Simulation summary

Calculations on triclinic Pb3P4O13 [#2] with BSE on r2SCAN yield an O K-edge linear dichroism of 2.44 Mb and a redshift of the first oxygen K-edge peak from the conduction band onset by the Bethe-Salpeter equation of 0.3 eV.
With BSE on r2SCAN, we obtain for orthorhombic lithium orthotitanate (Li4TiO4) [#63] an O K-edge linear dichroism of 1.54 Mb and a redshift of the first oxygen K-edge peak from the conduction band onset by the Bethe-Salpeter equation of 3.1 eV.
Calculations on monoclinic BaGa2Sb2O7 [#5] with BSE on r2SCAN yield an O K-edge linear dichroism of 2.46 Mb and a redshift of the first oxygen K-edge peak from the conduction band onset by the Bethe-Salpeter equation of 1.4 eV.
With BSE on r2SCAN, we obtain for cubic BaSrMgWO6 [#216] an O K-edge linear dichroism of 0.00 Mb and a redshift of the first oxygen K-edge peak from the conduction band onset by the Bethe-Salpeter equation of 2.0 eV.
Calculations on orthorhombic mercury(I) monofluorophosphate (Hg2PO3F) [#72] with BSE on r2SCAN yield an O K-edge linear dichroism of 2.07 Mb and a redshift of the first oxygen K-edge peak from the conduction band onset by the Bethe-Salpeter equation of 0.2 eV.
Calculations on Lu3CuO6 [P-1] with BSE on r2SCAN yield an O K-edge linear dichroism of 4.54 Mb and a redshift of the first oxygen K-edge peak from the conduction band onset by the Bethe-Salpeter equation of 1.7 eV.
With BSE on r2SCAN, we obtain for wolframite-type magnesium tungsten oxide [#13] an O K-edge linear dichroism of 3.93 Mb and a redshift of the first oxygen K-edge peak from the conduction band onset by the Bethe-Salpeter equation of 2.4 eV.
Calculations on α-hafnium oxide phosphate [#12] with BSE on r2SCAN yield an O K-edge linear dichroism of 1.59 Mb and a redshift of the first oxygen K-edge peak from the conduction band onset by the Bethe-Salpeter equation of 1.9 eV.